the fcc Cu(111) / Pd3Si-terminated Fe2P-type Pd2Si(0001) junction (listed from the bottom up, matched at 7:1 surface cells, strained by up to 1.7%, each crystal's close-packed rows turned from the last one's by 10°) was studied in RPBE (remark: the same calculation in r2SCAN missed its lab check; an idealized interface), where its work of adhesion (between the lower Cu and the upper Pd2Si) equals 1.68 J/m².